DFT results

## La2Ir5Ni5 (space group Pmmm)
r2SCAN-L results
density of states within about 0.4 eV of the Fermi energy: 0.954 states/eV per atom

## BaLa2Zn3 (space group P4/mmm), (110) facet, film thickness 8.0 Å
DFT (PBEsol) results
work function Φ: 2.88 eV

## K3CrH6 (space group Fm-3m), (110) facet, film thickness 5.9 Å
DFT (PBEsol) results
EA: 1.36 eV

## MnCoPd6 (space group P4/mmm), neutral Pd vacancy (next to 4 Co and 8 Pd), 32-atom cell, from the pure elements
SevenNet-l3i5 (machine-learned potential) results
defect formation energy: 1.28 eV

## RuCu3Al8 (space group Pm-3m), neutral Al on the Cu site, vs. pure elements, 24 atoms/cell
PET-MAD-S 1.6 (machine-learned potential) results
defect formation energy: 0.82 eV

## BaCaZn, (100) thin film, ≈14-Å-thick layer, indices in the ordered crystal's lattice basis
DFT (PBEsol) results
unit cell dimension a: 3.858 angstrom
length of lattice vector b: 13.70 angstrom
mean nearest-neighbour distance: 3.173 angstrom
thickness d from the bottommost to the topmost atom: 11.65 angstrom

## ScHf3Te8 (space group C2/m), neutral Sc self-interstitial, cell size N_atoms = 24
HSE06+D3(BJ) results
density of states within about 0.4 eV of the Fermi energy: 0.189 states/eV per atom

## Sr2MgZn (space group P4/mmm), (110) facet, film thickness 5.5 Å
rMS-RPBEl results
remark: doubtful
density of states within about 0.2 eV of the Fermi energy: 0.883 states/eV per atom